{"compound": "CdZn4S2Te3", "space_group": "Cm", "method": "SOGGA", "volume [Å³/atom]": 24.9}